Calculated properties

NiCa4O5 [P4/nmm] / r2SCAN+U / magnetic moment 0.00 μB per atom
BiRhRuO6 [P312] / DFT (r2SCAN) / magnetic moment 0.22 μB per atom
Ir4OS7 [P2/m] / r2SCAN+rVV10 (remark: the magnetic order is undecided) / magnetic moment 0.03 μB per atom
AgBSe2 [Pna21] / r2SCAN+rVV10 / magnetic moment 0.00 μB per atom
NbCo2BaN3 [Cm] / DFT (r2SCAN) / magnetic moment 0.22 μB per atom
VZrSbO7 [P21] / r2SCAN+rVV10 / magnetic moment 0.00 μB per atom
Cr3Ru2Al8 [I-43m] / DFT (r2SCAN) / magnetic moment 0.00 μB per atom
CuCoVTiCa [Cmcm] / DFT (r2SCAN) (remark: the magnetic order is undecided) / magnetic moment 0.34 μB per atom
Ni3Co3Mo [Imm2] / DFT (r2SCAN) / magnetic moment 1.00 μB per atom
SnHf2O6 [Pca21] / r2SCAN+rVV10 / magnetic moment 0.00 μB per atom
Sr4SiSe2 [Pnma] / DFT (r2SCAN) / magnetic moment 0.00 μB per atom
Ge3O5 [Pbca] / DFT (r2SCAN) / magnetic moment 0.00 μB per atom
CaScCF [P4/mmm] / DFT (r2SCAN) / magnetic moment 0.00 μB per atom
Co3NiS4 [Pmn21] / r2SCAN+rVV10 (remark: the magnetic order is undecided) / magnetic moment 0.12 μB per atom
RhNb2O7 [P42/mnm] / r2SCAN+rVV10 (remark: the magnetic order is undecided) / magnetic moment 0.10 μB per atom
Sr4S3 [R-3m] / DFT (r2SCAN) / magnetic moment 0.00 μB per atom
AlGaMnTe3Se [P3m1] / r2SCAN+rVV10 / magnetic moment 0.00 μB per atom
Hf3MoAs6 [P4/nmm] / r2SCAN+rVV10 / magnetic moment 0.00 μB per atom
HgWI6 [P-1] / HSE06+D3 (remark: the magnetic order is undecided) / magnetic moment 0.00 μB per atom
ZrV2O5 [Cmcm] / r2SCAN+U / magnetic moment 0.00 μB per atom
Ta7Ba8O24 [P3m1] / DFT (r2SCAN) / magnetic moment 0.00 μB per atom
Os2SrO6 [Pmma] / DFT (r2SCAN) / magnetic moment 0.00 μB per atom
Ca4ZrSi4O14·5H2O [P1] / r2SCAN+rVV10 / magnetic moment 0.00 μB per atom
NbSc2LaS6 [P21/m] / r2SCAN+rVV10 / magnetic moment 0.00 μB per atom